Relaxed structures from a DFT study of the reaction N-H* + Cu(hfac)(vtms) → N-Cu(vtms)* + Hhfac (first ligand exchange; vtms = vinyltrimethylsilane) on β-Si3N4(0001) with 6.0 NH2 and 6.0 NH per nm²

They can include metastable forms, forms that only their symmetry keeps from distorting, and reference structures, such as a clean host or a free molecule. Many lattices were held, and may come from another functional. Learned potentials proposed many of the starting structures, and made any amorphous part.

A slab (5 C, 1 Cu, 56 H, 69 N and 46 Si atoms), relaxed in r2SCAN+rVV10 with the first 60 atoms held:
177
Lattice="13.1581 0 0 -6.5791 11.3953 0 0 0 27.5" pbc="T T F"
H 10.907 0.976 6
H 6.859 1.361 6
H 1.971 1.461 6
H 4.328 4.775 6
H 0.28 5.159 6
H 8.55 5.26 6
H -2.251 8.573 6
H 6.859 8.958 6
H 1.971 9.058 6
H 4.546 1.866 6.36
H -0.657 2.727 6.36
H 9.269 3.005 6.359
H -2.033 5.664 6.36
H 5.922 6.525 6.36
H 2.689 6.803 6.359
H 4.546 9.463 6.36
H -0.657 10.323 6.36
H -3.89 10.602 6.359
N 8.772 0 7.197
Si 10.487 0.212 7.197
Si 7.731 1.379 7.197
Si 1.52 2.207 7.197
N -0.203 2.392 7.197
N 4.609 2.426 7.197
N 8.752 2.779 7.197
N 2.193 3.798 7.197
Si 3.908 4.011 7.197
Si 1.152 5.177 7.197
Si 8.099 6.006 7.197
N -1.97 6.225 7.197
N 6.376 6.191 7.197
N 2.173 6.577 7.197
N -4.386 7.597 7.197
Si -2.672 7.809 7.197
Si 7.731 8.975 7.197
Si 1.52 9.804 7.197
N -0.203 9.989 7.197
N 4.609 10.023 7.197
N -4.406 10.375 7.197
N 4.386 0 8.649
N 10.985 1.02 8.649
N 1.97 1.372 8.649
N 6.783 1.406 8.649
Si 5.059 1.591 8.649
Si -1.152 2.42 8.649
Si 9.251 3.586 8.649
N -2.193 3.799 8.649
N 4.406 4.818 8.649
N 0.203 5.205 8.649
N 8.549 5.171 8.649
Si -1.52 5.389 8.649
Si 5.427 6.218 8.649
Si 2.672 7.384 8.649
N 4.386 7.597 8.649
N -2.173 8.617 8.649
N 1.97 8.969 8.649
N 6.782 9.003 8.649
Si 5.059 9.188 8.649
Si -1.152 10.017 8.649
Si -3.908 11.183 8.649
N 8.772 0 10.133
Si 10.494 0.201 10.101
Si 7.738 1.39 10.101
Si 1.505 2.208 10.101
N -0.219 2.39 10.094
N 4.617 2.413 10.094
N 8.759 2.792 10.094
N 2.192 3.798 10.132
Si 3.913 3.998 10.099
Si 1.157 5.19 10.105
Si 8.085 6.007 10.1
N -1.964 6.211 10.093
N 6.36 6.192 10.093
N 2.182 6.59 10.092
N -4.386 7.597 10.132
Si -2.665 7.796 10.101
Si 7.738 8.988 10.102
Si 1.506 9.805 10.1
N -0.219 9.988 10.094
N 4.618 10.011 10.094
N -4.399 10.39 10.095
N 4.386 -0.001 11.649
N 10.992 1.003 11.556
N 1.953 1.377 11.556
N 6.795 1.419 11.555
Si 5.075 1.586 11.555
Si -1.162 2.41 11.557
Si 9.245 3.602 11.556
N 10.964 3.798 11.647
N 4.414 4.801 11.551
N 0.215 5.224 11.555
N 8.526 5.173 11.555
Si -1.503 5.385 11.555
Si 5.415 6.208 11.553
Si 2.666 7.397 11.554
N 4.385 7.598 11.646
N -2.167 8.599 11.556
N 1.953 8.972 11.552
N 6.794 9.019 11.556
Si 5.073 9.185 11.555
Si -1.163 10.004 11.556
Si -3.912 11.199 11.557
N -0.157 2.424 12.939
N 4.561 2.451 12.936
N 8.754 2.724 12.939
N -2.042 6.243 12.932
N 6.419 6.224 12.937
N 2.178 6.52 12.933
N -0.156 10.018 12.937
N 4.559 10.048 12.938
N -4.405 10.324 12.941
Si 10.477 0.227 13.017
Si 7.724 1.362 13.016
Si 1.537 2.214 13.016
Si 3.896 4.024 13.009
Si 1.122 5.172 13.044
Si 8.112 6.011 13.015
Si -2.686 7.823 13.016
Si 7.721 8.963 13.018
Si 1.539 9.806 13.012
N 8.772 0 13.182
N 2.194 3.803 13.188
N 8.767 7.6 13.184
H 4.133 1.818 13.614
H 9.519 2.665 13.613
H -0.472 3.133 13.607
H -2.493 5.61 13.596
H 2.941 6.463 13.608
H 6.086 6.917 13.609
H 4.13 9.414 13.614
H -3.644 10.271 13.62
H -0.491 10.706 13.614
N 10.916 1.135 14.42
N 6.72 1.287 14.422
N 2.1 1.379 14.425
N 4.352 4.927 14.414
N 0.163 5.081 14.447
N 8.676 5.174 14.42
N -2.239 8.726 14.423
N 6.713 8.89 14.422
N 2.105 8.961 14.411
H 11.893 1.374 14.533
H 8.38 4.214 14.537
H 5.335 5.14 14.525
H -0.652 5.681 14.473
H 1.792 8.002 14.505
H -1.253 8.927 14.538
H 6.039 9.633 14.549
H 1.782 0.427 14.554
H 6.05 2.032 14.559
H 10.506 0.804 15.283
H 7.211 1.059 15.277
H 2.019 1.919 15.278
H 3.947 4.572 15.271
H 8.596 5.699 15.281
H -2.641 8.369 15.28
H 7.205 8.678 15.281
H 1.99 9.471 15.278
Cu 1.019 4.545 15.946
H 3.431 6.791 16.07
H 0.334 7.53 16.263
H 3.095 3.845 17.2
C 3.484 6.957 17.15
C 0.486 7.722 17.329
H 3.798 7.996 17.3
C 2.043 3.759 17.472
H 4.28 6.318 17.548
H 0.703 8.789 17.458
H 1.697 2.748 17.677
H -0.46 7.514 17.841
C 1.313 4.87 17.87
Si 1.863 6.662 18.021
H 0.337 4.655 18.322
C 2.047 7.013 19.854
H 2.301 8.065 20.021
H 2.837 6.404 20.302
H 1.118 6.808 20.395

A slab (5 C, 1 Cu, 56 H, 69 N and 46 Si atoms), relaxed in r2SCAN+rVV10 with the first 60 atoms held:
177
Lattice="13.1581 0 0 -6.5791 11.3953 0 0 0 27.5" pbc="T T F"
H 10.907 0.976 6
H 6.859 1.361 6
H 1.971 1.461 6
H 4.328 4.775 6
H 0.28 5.159 6
H 8.55 5.26 6
H -2.251 8.573 6
H 6.859 8.958 6
H 1.971 9.058 6
H 4.546 1.866 6.36
H -0.657 2.727 6.36
H 9.269 3.005 6.359
H -2.033 5.664 6.36
H 5.922 6.525 6.36
H 2.689 6.803 6.359
H 4.546 9.463 6.36
H -0.657 10.323 6.36
H -3.89 10.602 6.359
N 8.772 0 7.197
Si 10.487 0.212 7.197
Si 7.731 1.379 7.197
Si 1.52 2.207 7.197
N -0.203 2.392 7.197
N 4.609 2.426 7.197
N 8.752 2.779 7.197
N 2.193 3.798 7.197
Si 3.908 4.011 7.197
Si 1.152 5.177 7.197
Si 8.099 6.006 7.197
N -1.97 6.225 7.197
N 6.376 6.191 7.197
N 2.173 6.577 7.197
N -4.386 7.597 7.197
Si -2.672 7.809 7.197
Si 7.731 8.975 7.197
Si 1.52 9.804 7.197
N -0.203 9.989 7.197
N 4.609 10.023 7.197
N -4.406 10.375 7.197
N 4.386 0 8.649
N 10.985 1.02 8.649
N 1.97 1.372 8.649
N 6.783 1.406 8.649
Si 5.059 1.591 8.649
Si -1.152 2.42 8.649
Si 9.251 3.586 8.649
N -2.193 3.799 8.649
N 4.406 4.818 8.649
N 0.203 5.205 8.649
N 8.549 5.171 8.649
Si -1.52 5.389 8.649
Si 5.427 6.218 8.649
Si 2.672 7.384 8.649
N 4.386 7.597 8.649
N -2.173 8.617 8.649
N 1.97 8.969 8.649
N 6.782 9.003 8.649
Si 5.059 9.188 8.649
Si -1.152 10.017 8.649
Si -3.908 11.183 8.649
N 8.776 0 10.133
Si 10.507 0.187 10.113
Si 7.745 1.393 10.099
Si 1.502 2.21 10.098
N -0.222 2.387 10.098
N 4.624 2.422 10.09
N 8.765 2.793 10.094
N 2.195 3.799 10.131
Si 3.916 4.002 10.099
Si 1.161 5.187 10.098
Si 8.088 6.009 10.1
N -1.962 6.209 10.095
N 6.364 6.188 10.092
N 2.181 6.588 10.091
N -4.388 7.602 10.132
Si -2.665 7.796 10.099
Si 7.725 8.992 10.108
Si 1.51 9.809 10.086
N -0.213 9.996 10.082
N 4.619 9.994 10.122
N -4.401 10.391 10.089
Si 5.088 1.601 11.547
Si 2.679 7.396 11.544
N -2.144 8.599 11.546
N 1.939 8.964 11.54
Si -1.171 10.023 11.528
Si -3.898 11.215 11.531
N 4.394 0.02 11.608
N 10.996 0.976 11.579
N 1.954 1.383 11.551
N 6.807 1.439 11.556
Si -1.168 2.386 11.564
Si 9.254 3.601 11.555
N -2.186 3.79 11.645
N 4.42 4.801 11.556
N 0.221 5.219 11.554
N 8.537 5.173 11.552
Si -1.499 5.376 11.552
Si 5.424 6.213 11.553
N 4.388 7.587 11.643
N 6.796 9.028 11.576
Si 5.056 9.2 11.649
N -0.153 2.419 12.94
N 4.559 2.448 12.935
N 8.774 2.735 12.946
N -1.994 6.243 12.938
N 6.438 6.241 12.936
N 2.191 6.515 12.937
Si 1.509 9.855 12.946
N -0.177 10.078 12.909
N -4.337 10.328 12.907
Si 7.74 1.381 13.017
Si 1.538 2.207 13.015
Si 3.901 4.021 13.01
Si 1.146 5.153 13.014
Si 8.135 6.018 13.009
Si -2.65 7.82 13.006
Si 7.788 8.978 12.991
Si 10.514 0.147 13.051
N 4.524 9.96 13.071
N 8.777 0.008 13.189
N 2.198 3.797 13.185
N -4.348 7.597 13.154
H 4.121 1.81 13.601
H 9.56 2.64 13.594
H -0.5 3.09 13.627
H -2.443 5.618 13.61
H 2.982 6.404 13.578
H 6.119 6.949 13.598
H -3.58 10.285 13.588
H -0.492 10.8 13.561
H 1.648 7.913 14.183
N 10.913 1.131 14.431
N 6.713 1.316 14.408
N 2.106 1.364 14.415
N 4.354 4.939 14.411
N 0.155 5.099 14.427
N 8.697 5.187 14.417
N -2.204 8.727 14.412
N 1.866 8.899 14.368
N 6.884 8.971 14.437
H 1.806 0.403 14.518
H 6.027 2.055 14.493
H 8.414 4.221 14.527
H 5.344 5.141 14.494
H -0.542 5.822 14.546
H -1.231 8.99 14.496
H 6.164 9.678 14.524
H 11.894 1.325 14.584
Cu 3.844 9.009 14.729
H 1.332 9.219 15.168
H 10.462 0.842 15.291
H 7.185 1.146 15.285
H 2.002 1.879 15.281
H 3.981 4.571 15.277
H 0.646 4.895 15.286
H 8.6 5.708 15.278
H -2.573 8.363 15.281
H 7.436 8.868 15.277
H 5.311 7.242 15.859
H 1.945 11.16 16.083
C 4.916 8.176 16.25
H 2.927 7.452 16.454
C 3.577 8.32 16.591
H 5.653 8.879 16.621
H 0.717 10.228 16.956
C 1.669 10.76 17.065
H 4.94 11.201 17.169
H 8.064 0.21 17.737
Si 3.046 9.687 17.757
C 4.517 10.795 18.094
H 5.314 10.262 18.618
H 10.798 0.247 18.72
H 1.595 8.242 19.17
C 2.451 8.901 19.349
H 3.24 8.3 19.81
H 2.139 9.66 20.073

A slab (5 C, 1 Cu, 56 H, 69 N and 46 Si atoms), relaxed in r2SCAN+rVV10 with the first 60 atoms held:
177
Lattice="13.1581 0 0 -6.5791 11.3953 0 0 0 27.5" pbc="T T F"
H 10.907 0.976 6
H 6.859 1.361 6
H 1.971 1.461 6
H 4.328 4.775 6
H 0.28 5.159 6
H 8.55 5.26 6
H -2.251 8.573 6
H 6.859 8.958 6
H 1.971 9.058 6
H 4.546 1.866 6.36
H -0.657 2.727 6.36
H 9.269 3.005 6.359
H -2.033 5.664 6.36
H 5.922 6.525 6.36
H 2.689 6.803 6.359
H 4.546 9.463 6.36
H -0.657 10.323 6.36
H -3.89 10.602 6.359
N 8.772 0 7.197
Si 10.487 0.212 7.197
Si 7.731 1.379 7.197
Si 1.52 2.207 7.197
N -0.203 2.392 7.197
N 4.609 2.426 7.197
N 8.752 2.779 7.197
N 2.193 3.798 7.197
Si 3.908 4.011 7.197
Si 1.152 5.177 7.197
Si 8.099 6.006 7.197
N -1.97 6.225 7.197
N 6.376 6.191 7.197
N 2.173 6.577 7.197
N -4.386 7.597 7.197
Si -2.672 7.809 7.197
Si 7.731 8.975 7.197
Si 1.52 9.804 7.197
N -0.203 9.989 7.197
N 4.609 10.023 7.197
N -4.406 10.375 7.197
N 4.386 0 8.649
N 10.985 1.02 8.649
N 1.97 1.372 8.649
N 6.783 1.406 8.649
Si 5.059 1.591 8.649
Si -1.152 2.42 8.649
Si 9.251 3.586 8.649
N -2.193 3.799 8.649
N 4.406 4.818 8.649
N 0.203 5.205 8.649
N 8.549 5.171 8.649
Si -1.52 5.389 8.649
Si 5.427 6.218 8.649
Si 2.672 7.384 8.649
N 4.386 7.597 8.649
N -2.173 8.617 8.649
N 1.97 8.969 8.649
N 6.782 9.003 8.649
Si 5.059 9.188 8.649
Si -1.152 10.017 8.649
Si -3.908 11.183 8.649
Si 10.492 0.192 10.099
Si 7.742 1.384 10.083
Si 1.507 2.203 10.1
N -0.215 2.379 10.091
N 4.614 2.414 10.09
N 8.765 2.782 10.081
N 2.193 3.795 10.13
Si 3.912 3.998 10.098
Si 1.164 5.19 10.098
Si 8.085 6.008 10.099
N -1.958 6.214 10.088
N 6.358 6.193 10.095
N 2.179 6.595 10.096
N -4.379 7.596 10.135
Si -2.652 7.807 10.111
Si 7.739 8.983 10.1
Si 1.487 9.799 10.114
N -0.234 9.996 10.123
N 4.616 10.004 10.095
N -4.402 10.386 10.092
N 2.192 11.39 10.133
N 6.794 1.435 11.533
Si 5.067 1.58 11.542
Si -1.158 2.387 11.548
Si 9.267 3.601 11.525
N 0.221 5.21 11.549
N 8.52 5.155 11.545
Si -1.496 5.361 11.528
N 4.376 0.004 11.641
N 11.002 0.979 11.559
N 1.945 1.367 11.558
N -2.178 3.778 11.603
N 4.409 4.794 11.555
Si 5.405 6.207 11.552
Si 2.649 7.415 11.563
N 4.374 7.594 11.646
N -2.153 8.59 11.581
N 1.919 8.979 11.581
N 6.793 9.013 11.555
Si 5.072 9.176 11.557
Si -3.91 11.189 11.553
Si -1.14 10.015 11.651
Si 7.785 1.36 12.934
N -0.165 2.417 12.94
N 4.551 2.442 12.935
N 8.822 2.708 12.901
N -2.046 6.18 12.903
N 6.407 6.204 12.937
N 2.176 6.512 12.937
N 4.559 10.022 12.949
N -4.387 10.294 12.936
Si 10.481 0.198 13.018
Si 1.528 2.204 13.013
Si 3.888 4.025 13.014
Si 1.141 5.157 13.014
Si 8.101 5.982 13.007
Si -2.689 7.753 12.998
Si 7.729 8.937 13.012
Si 1.442 9.813 13.055
N -0.221 10.112 13.076
N 2.187 3.79 13.186
N 8.76 7.564 13.16
N 2.194 11.384 13.186
H 4.065 1.813 13.581
H 9.598 2.624 13.56
H -0.499 3.115 13.607
H -2.457 5.546 13.587
H 2.933 6.473 13.619
H 6.09 6.905 13.61
H 4.079 9.39 13.595
H -3.609 10.216 13.593
H 6.079 2.274 14.195
N 10.918 1.11 14.427
N 2.096 1.353 14.413
N 6.788 1.551 14.357
N 4.34 4.908 14.427
N 0.128 5.089 14.414
N 8.658 5.138 14.412
N -2.224 8.52 14.445
N 6.727 8.868 14.418
N 2.092 8.96 14.424
H 1.785 0.391 14.49
H 11.9 1.33 14.533
H 8.392 4.166 14.492
H 5.312 5.157 14.547
H -0.552 5.831 14.521
H 1.786 8.001 14.529
H -1.26 8.82 14.523
H 6.026 9.589 14.526
Cu -0.78 11.233 14.681
H 7.361 1.822 15.149
H 10.533 0.735 15.285
H 1.947 1.855 15.28
H 3.911 4.597 15.288
H 0.625 4.916 15.278
H 8.524 5.635 15.283
H -2.582 8.104 15.294
H 7.221 8.688 15.283
H 2.007 9.461 15.299
H -2.996 10.535 15.788
H 4.46 1.393 16.102
C -2.005 10.679 16.202
H 1.776 11.354 16.34
C 5.093 0.556 16.416
H -1.578 9.809 16.699
H 7.939 2.822 16.892
H 6.256 3.34 17.038
C 1.341 11.17 17.33
H 1.042 10.117 17.372
C 7.027 2.706 17.489
Si 6.463 0.915 17.634
H 2.127 11.322 18.077
H 7.25 3.115 18.479
C 5.801 0.624 19.361
H -1.149 10.995 19.468
H 4.969 1.299 19.585
H 6.575 0.783 20.119

A slab (5 C, 1 Cu, 56 H, 69 N and 46 Si atoms), relaxed in r2SCAN+rVV10 with the first 60 atoms held:
177
Lattice="13.1581 0 0 -6.5791 11.3953 0 0 0 27.5" pbc="T T F"
H 10.907 0.976 6
H 6.859 1.361 6
H 1.971 1.461 6
H 4.328 4.775 6
H 0.28 5.159 6
H 8.55 5.26 6
H -2.251 8.573 6
H 6.859 8.958 6
H 1.971 9.058 6
H 4.546 1.866 6.36
H -0.657 2.727 6.36
H 9.268 3.005 6.359
H -2.033 5.664 6.36
H 5.922 6.525 6.36
H 2.69 6.803 6.359
H 4.546 9.463 6.36
H -0.657 10.323 6.36
H -3.89 10.602 6.359
N 8.772 0 7.197
Si 10.487 0.212 7.197
Si 7.731 1.378 7.197
Si 1.52 2.207 7.197
N -0.203 2.392 7.197
N 4.609 2.426 7.197
N 8.752 2.779 7.197
N 2.193 3.798 7.197
Si 3.908 4.011 7.197
Si 1.152 5.177 7.197
Si 8.099 6.006 7.197
N -1.97 6.225 7.197
N 6.376 6.19 7.197
N 2.173 6.577 7.197
N -4.386 7.597 7.197
Si -2.672 7.809 7.197
Si 7.731 8.975 7.197
Si 1.52 9.804 7.197
N -0.203 9.989 7.197
N 4.609 10.023 7.197
N -4.406 10.375 7.197
N 4.386 0 8.649
N 10.985 1.02 8.649
N 1.97 1.372 8.649
N 6.782 1.406 8.649
Si 5.059 1.591 8.649
Si -1.152 2.42 8.649
Si 9.251 3.586 8.649
N -2.193 3.798 8.649
N 4.406 4.818 8.649
N 0.203 5.205 8.649
N 8.549 5.171 8.649
Si -1.52 5.39 8.649
Si 5.427 6.218 8.649
Si 2.672 7.384 8.649
N 4.386 7.597 8.649
N -2.173 8.617 8.649
N 1.97 8.969 8.649
N 6.782 9.003 8.649
Si 5.059 9.188 8.649
Si -1.152 10.017 8.649
Si -3.908 11.183 8.649
N 8.776 0 10.133
Si 10.506 0.187 10.114
Si 7.745 1.393 10.099
Si 1.502 2.21 10.099
N -0.223 2.387 10.098
N 4.623 2.422 10.09
N 8.766 2.792 10.094
N 2.195 3.799 10.13
Si 3.916 4.002 10.1
Si 1.16 5.187 10.099
Si 8.088 6.009 10.1
N -1.963 6.209 10.096
N 6.364 6.189 10.092
N 2.181 6.588 10.091
N -4.388 7.602 10.133
Si -2.666 7.796 10.099
Si 7.725 8.992 10.109
Si 1.509 9.81 10.087
N -0.213 9.996 10.083
N 4.618 9.994 10.123
N -4.401 10.391 10.089
Si 5.088 1.6 11.547
Si 2.679 7.397 11.545
N -2.145 8.6 11.546
N 1.939 8.964 11.54
Si -1.171 10.022 11.529
Si -3.898 11.215 11.531
N 4.394 0.02 11.609
N 10.995 0.976 11.579
N 1.953 1.383 11.551
N 6.806 1.44 11.556
Si -1.168 2.386 11.565
Si 9.254 3.601 11.555
N -2.186 3.79 11.646
N 4.42 4.801 11.557
N 0.221 5.219 11.555
N 8.537 5.173 11.552
Si -1.499 5.376 11.552
Si 5.424 6.213 11.553
N 4.388 7.587 11.643
N 6.795 9.027 11.575
Si 5.056 9.2 11.65
N -0.153 2.419 12.941
N 4.558 2.448 12.934
N 8.774 2.736 12.947
N -1.994 6.243 12.939
N 6.438 6.241 12.935
N 2.191 6.516 12.938
Si 1.509 9.855 12.947
N -0.177 10.079 12.91
N -4.338 10.328 12.907
Si 7.74 1.382 13.017
Si 1.538 2.207 13.016
Si 3.901 4.021 13.011
Si 1.147 5.154 13.015
Si 8.134 6.018 13.01
Si -2.65 7.82 13.006
Si 7.788 8.977 12.99
Si 10.513 0.148 13.051
N 4.523 9.96 13.072
N 8.776 0.009 13.189
N 2.198 3.797 13.186
N -4.348 7.596 13.153
H 4.119 1.81 13.6
H 9.56 2.641 13.594
H -0.499 3.09 13.627
H -2.444 5.617 13.61
H 2.982 6.405 13.578
H 6.119 6.95 13.598
H -3.581 10.284 13.588
H -0.491 10.802 13.561
H 1.65 7.915 14.189
N 10.913 1.13 14.432
N 6.711 1.317 14.407
N 2.106 1.364 14.415
N 4.355 4.939 14.412
N 0.155 5.1 14.427
N 8.696 5.187 14.417
N -2.207 8.727 14.411
N 1.866 8.903 14.371
N 6.883 8.968 14.436
H 1.806 0.404 14.521
H 6.025 2.056 14.491
H 8.414 4.222 14.528
H 5.344 5.141 14.495
H -0.543 5.822 14.546
H -1.236 8.995 14.495
H 6.165 9.677 14.524
H 11.895 1.323 14.584
Cu 3.842 9.021 14.734
H 1.329 9.225 15.169
H 10.462 0.842 15.292
H 7.182 1.147 15.285
H 2.01 1.88 15.28
H 3.982 4.569 15.278
H 0.645 4.895 15.287
H 8.6 5.709 15.279
H -2.577 8.366 15.281
H 7.436 8.867 15.276
H 5.311 7.266 15.876
H 1.956 11.184 16.073
C 4.917 8.203 16.261
H 2.928 7.481 16.474
C 3.578 8.352 16.602
H 5.655 8.91 16.623
H 0.724 10.266 16.955
C 1.678 10.796 17.059
H 4.957 11.227 17.178
H 8.076 0.254 17.721
Si 3.049 9.725 17.761
C 4.52 10.832 18.101
H 5.31 10.303 18.642
H 10.794 0.291 18.715
H 1.575 8.302 19.173
C 2.442 8.946 19.353
H 3.221 8.331 19.815
H 2.143 9.71 20.077

A slab (5 C, 1 Cu, 56 H, 69 N and 46 Si atoms), relaxed in r2SCAN+rVV10 with the first 60 atoms held:
177
Lattice="13.1581 0 0 -6.5791 11.3953 0 0 0 27.5" pbc="T T F"
H 10.907 0.976 6
H 6.859 1.361 6
H 1.971 1.461 6
H 4.328 4.775 6
H 0.28 5.159 6
H 8.55 5.26 6
H -2.251 8.573 6
H 6.859 8.958 6
H 1.971 9.058 6
H 4.546 1.866 6.36
H -0.657 2.727 6.36
H 9.269 3.005 6.359
H -2.033 5.664 6.36
H 5.922 6.525 6.36
H 2.689 6.803 6.359
H 4.546 9.463 6.36
H -0.657 10.323 6.36
H -3.89 10.602 6.359
N 8.772 0 7.197
Si 10.487 0.212 7.197
Si 7.731 1.379 7.197
Si 1.52 2.207 7.197
N -0.203 2.392 7.197
N 4.609 2.426 7.197
N 8.752 2.779 7.197
N 2.193 3.798 7.197
Si 3.908 4.011 7.197
Si 1.152 5.177 7.197
Si 8.099 6.006 7.197
N -1.97 6.225 7.197
N 6.376 6.191 7.197
N 2.173 6.577 7.197
N -4.386 7.597 7.197
Si -2.672 7.809 7.197
Si 7.731 8.975 7.197
Si 1.52 9.804 7.197
N -0.203 9.989 7.197
N 4.609 10.023 7.197
N -4.406 10.375 7.197
N 4.386 0 8.649
N 10.985 1.02 8.649
N 1.97 1.372 8.649
N 6.783 1.406 8.649
Si 5.059 1.591 8.649
Si -1.152 2.42 8.649
Si 9.251 3.586 8.649
N -2.193 3.799 8.649
N 4.406 4.818 8.649
N 0.203 5.205 8.649
N 8.549 5.171 8.649
Si -1.52 5.389 8.649
Si 5.427 6.218 8.649
Si 2.672 7.384 8.649
N 4.386 7.597 8.649
N -2.173 8.617 8.649
N 1.97 8.969 8.649
N 6.782 9.003 8.649
Si 5.059 9.188 8.649
Si -1.152 10.017 8.649
Si -3.908 11.183 8.649
N 8.772 0 10.121
Si 10.491 0.204 10.101
Si 7.738 1.387 10.1
Si 1.504 2.208 10.1
N -0.221 2.394 10.095
N 4.617 2.41 10.096
N 8.758 2.792 10.093
N 2.193 3.798 10.129
Si 3.914 3.995 10.099
Si 1.162 5.191 10.1
Si 8.087 6.009 10.096
N -1.96 6.213 10.094
N 6.363 6.186 10.091
N 2.181 6.593 10.096
N -4.384 7.596 10.121
Si -2.665 7.799 10.099
Si 7.739 8.984 10.107
Si 1.508 9.805 10.104
N -0.217 9.989 10.092
N 4.616 10.011 10.098
N -4.4 10.39 10.097
Si 9.243 3.604 11.548
N 8.533 5.178 11.548
Si 5.415 6.203 11.547
N 10.971 1.018 11.551
N 1.95 1.377 11.556
N 6.797 1.415 11.554
Si 5.079 1.583 11.559
Si -1.17 2.409 11.553
N 4.412 4.797 11.553
N 0.217 5.22 11.555
Si -1.503 5.389 11.554
Si 2.671 7.41 11.556
N 4.392 7.591 11.639
N -2.169 8.602 11.551
N 1.962 8.982 11.558
N 6.803 8.997 11.563
Si 5.085 9.179 11.55
Si -1.158 10.004 11.555
Si -3.915 11.195 11.56
N -2.196 3.803 11.653
N -2.194 11.393 11.654
N -0.162 2.437 12.94
N 4.57 2.453 12.941
N 8.727 2.738 12.931
N 6.422 6.206 12.932
N -2.011 6.255 12.937
N 2.184 6.525 12.938
N -0.149 9.999 12.929
N 4.605 10.068 12.917
N -4.423 10.333 12.948
Si 10.488 0.216 13.022
Si 7.725 1.351 13.018
Si 1.535 2.214 13.011
Si 3.9 4.022 13.013
Si 1.151 5.168 13.012
Si 8.121 6.013 13.005
Si -2.68 7.828 13.012
Si 1.546 9.807 13.04
Si 7.712 8.965 13.051
N 8.787 0.004 13.16
N 2.194 3.801 13.179
N -4.381 7.595 13.157
H 4.156 1.819 13.626
H -0.463 3.174 13.583
H -2.427 5.62 13.619
H 2.947 6.47 13.614
H 6.041 6.85 13.622
H -3.666 10.291 13.633
H -0.511 10.631 13.641
H 9.435 2.803 13.655
H 4.888 9.601 13.774
N 6.752 1.276 14.433
N 2.096 1.39 14.423
H 11.871 1.487 14.45
N 4.341 4.926 14.425
N 0.143 5.094 14.419
N 8.664 5.181 14.428
N -2.242 8.72 14.427
N 11.013 0.95 14.49
H -0.518 5.852 14.534
H 1.741 8.026 14.535
N 6.786 8.908 14.511
N 1.897 9.027 14.531
H 1.788 0.437 14.568
H 6.074 1.994 14.637
H 8.258 4.273 14.612
H 5.33 5.088 14.566
H -1.259 8.895 14.589
H 2.806 9.225 14.931
H 7.111 8.088 15.021
H 10.322 1.375 15.091
H 7.15 0.845 15.254
H 2.029 1.937 15.271
H 3.901 4.593 15.274
H 0.658 4.929 15.276
H 8.67 5.754 15.262
H -2.7 8.396 15.27
Cu 6.354 10.143 15.762
H -3.528 10.425 16.215
H 0.141 1.02 16.736
H 3.349 0.618 16.909
H 11.081 0.024 16.958
C 0.072 0.045 17.231
C -3.461 10.974 17.16
C 5.378 10.896 17.329
H -2.605 10.574 17.714
H 7.768 8.396 17.775
H 5.184 10.036 17.97
Si -5.012 10.82 18.185
C 7.865 9.032 18.661
H -4.446 8.661 19.246
H 6.966 8.9 19.269
H 1.869 1.528 19.481
C 1.733 0.472 19.731
H 2.598 0.158 20.324
H 0.844 0.392 20.364
